Computed values

| Crystal | Space group | Case | Method | Remark | Heat of formation [eV per atom] | lab value |
|---|---|---|---|---|---|---|
| tetragonal ordered Ba0.5Ca0.5ZrO3 | P4/mmm | - | PBE | - | -3.22 | - |
| γ-CuTi-type ZrAg | - | - | r²SCAN | - | -0.13 | - |
| tetragonal HgIn2S4 (mercury indium sulfide) | I-4 | - | PBEsol | - | -0.49 | - |
| rhombohedral In4NP2As | R3m | - | PET-OMat-S (machine-learned potential) | - | -0.03 | - |
| HfSiO4 | P2 | - | BLYP | doubtful: it includes the strain energy of another functional's geometry | -3.19 | HfSiO4 (hafnon (zircon structure), I41/amd): formation enthalpy = -2050.6 kJ/mol, or -3.5422 eV/atom (298 K, drop solution calorimetry) |
| rhombohedral Hf3VC2N2 | R3m | - | optB86b-vdW | doubtful: it includes the strain energy of another functional's geometry | -1.35 | - |
| CdAs | Fm-3m | - | PET-OMAD-S (machine-learned potential) | - | 0.14 | - |
| rock-salt scandium monoselenide | Fm-3m | - | LDA | doubtful: it includes the strain energy of another functional's geometry | -1.73 | - |
| TaPbGe2 | P-4m2 | - | PET-OMAD-S (machine-learned potential) | - | 0.68 | - |
| hexagonal Y2FeSi3 | P6_3/mmc | - | PBE | - | -0.69 | - |
| monoclinic Ta2NbCN2 | Cm | Cm-ordered, unlike-pair fraction 44% | PBE | - | -0.89 | - |
| La3Co2 | R-3 | - | PET-OMat-S (machine-learned potential) | - | -0.08 | - |
| monoclinic FeNi3B4 | Pm | - | PBEsol | - | -0.36 | - |
| monoclinic HfTa2Nb3C6 | Cm | - | RPBE | doubtful: it includes the strain energy of another functional's geometry | -0.69 | - |
| trigonal YScInN3 | P-3m1 | P-3m1-ordered, unlike-pair fraction 0% | PBEsol | - | -1.24 | - |
| TaWCrC | P-3m1 | - | LDA | - | 0.06 | - |
| In2GaSbAs4 | I-4 | - | PBE+D3(BJ) | doubtful: it includes the strain energy of another functional's geometry | 0.02 | - |
| trigonal ZrV2N3 | P-3m1 | - | PBEsol | - | -1.37 | - |
| trigonal CoNi2Fe3 | P3m1 | - | vdW-DF-C09 | doubtful: it includes the strain energy of another functional's geometry | 0.01 | - |
| PtPdF8 | C2 | - | RPBE | - | -1.31 | - |
| monoclinic BaLaBi2Sb2 | Cm | - | PBE | - | -0.61 | - |
| trigonal AlBP2 | P3m1 | - | PBE | - | -0.22 | - |
| orthorhombic AlB7N8 | Imm2 | - | LDA | doubtful: it includes the strain energy of another functional's geometry | -1.30 | - |
| orthorhombic GeSb2Se2Te2 | Pmm2 | - | optB88-vdW | - | -0.08 | - |